Simulation summary

Nd2IrAg (space group P21/m), wavelength: 300, thickness: 10 by r2SCAN => b* -2, CIELAB chroma C*ab 2, flat-surface solar absorptance 44 %, daylight transmittance at a film thickness of 10 nm 25 %, width of the energy window where the principal components of Re ε differ in sign 0.00 eV, difference in reflectivity between polarization directions at a wavelength of 300 nm 5 points
strontium diarsenate (space group C2/m, no. 12) by r2SCAN => density 4.06 g cm⁻³, formation energy with respect to competing phases 38 meV/atom, cohesive energy 4.90 eV atom⁻¹
clinobarylite (Be2BaSi2O7) by Boltzmann equation in r2SCAN => proportion of κL due to wave-like phonon tunnelling at 300 K (Boltzmann equation, r2SCAN) 6.00 %, mean ratio of phonon line width to phonon frequency at 300 K (DFT-BTE, r2SCAN) 1.10 %, direction-averaged lattice contribution to the thermal conductivity at 300 K from Boltzmann transport theory at the r2SCAN level 5.80 W/(m·K), average lattice thermal conductivity at 300 K for a grain size of 20 nm (r2SCAN) 2.9 W/(m·K)
Ni2Cs3F7 (space group I4/mmm, no. 139) by r2SCAN+U => bulk modulus K 47 GPa